Calculated properties

* MoSi2-type Au2Al [I4/mmm], under biaxial strain of +2% in the (110) plane: PET-OMAD-S (machine-learned potential) lowest ω_opt(Γ) (< 0 if imaginary) 68.04 cm^-1
* As1 Ba1 H1 Hg1 [P4/nmm], under biaxial strain of -1.5% in the (001) plane: PET-MAD-S 1.6 (machine-learned potential) lowest ω_opt(Γ) (< 0 if imaginary) 36.53 cm^-1
* Pb7 Se2 Te5 [C2/m]: MACE-MPA-0 (machine-learned potential) lowest ω_opt(Γ) (< 0 if imaginary) 11.60 cm^-1
* I4 Pb1 Tl2 [C2/m]: GGA-PBEsol lowest ω_opt(Γ) (< 0 if imaginary) 21.77 cm^-1, orientationally averaged electronic relative permittivity εr,∞ 6.772, mean long-wavelength refractive index 2.602
* BeCN2 [I-4m2], at 5 GPa: r²SCAN lowest ω_opt(Γ) (< 0 if imaginary) 364.6 cm^-1
* CaClI [C2/m], at 1 GPa: HSE06+D3 lowest ω_opt(Γ) (< 0 if imaginary) 42.98 cm^-1
* C1 Hf3 N3 Zr1 [Pm-3m]: SevenNet-l3i5 (machine-learned potential) lowest ω_opt(Γ) (< 0 if imaginary) 123.9 cm^-1
* alpha-silicon nitride: r²SCAN lowest ω_opt(Γ) (< 0 if imaginary) 203.3 cm^-1, orientationally averaged electronic relative permittivity εr,∞ 4.016, mean long-wavelength refractive index 2.004, ne − no -0.013 [experiment: refractive index = 2.1 (α, single crystal); Si3N4 (amorphous): electronic permittivity = 4.2]
* titanium monosilicide [P4/mmm], at the lattice parameters of TiAl: GAM lowest ω_opt(Γ) (< 0 if imaginary) 235.3 cm^-1
* CrFeB2 [Amm2]: r²SCAN lowest ω_opt(Γ) (< 0 if imaginary) 275.7 cm^-1
* Ag2 Al3 Cu1 [P3m1]: GGA-PBEsol lowest ω_opt(Γ) (< 0 if imaginary) 58.33 cm^-1, e-ph resistivity at 300 K (I ∥ ab) 7.320 uOhm cm, c-axis electron-phonon resistivity at 300 K 7.854 uOhm cm, dimensionless electron–phonon coupling λel-ph 0.322, electron mean free path at 300 K 15.92 nm
* Cl1 Cs3 F2 [P-3m1]: GGA-PBEsol lowest ω_opt(Γ) (< 0 if imaginary) 38.96 cm^-1, orientationally averaged electronic relative permittivity εr,∞ 2.508, mean long-wavelength refractive index 1.583, ne − no 0.015
* Ag3NiAl4 [P4/mmm]: HSE lowest ω_opt(Γ) (< 0 if imaginary) 36.42 cm^-1
* Al1 Cu2 Ti1 [Fm-3m], under uniaxial strain of +3% in the [110] direction, other dimensions fixed: vdW-DF2 lowest ω_opt(Γ) (< 0 if imaginary) 119.8 cm^-1
* palladium monogermanide [P213], at a pressure of 5 GPa: HSE12s lowest ω_opt(Γ) (< 0 if imaginary) 59.76 cm^-1
* Au5 Cr2 Pt1 [I4/mmm]: r²SCAN lowest ω_opt(Γ) (< 0 if imaginary) 62.28 cm^-1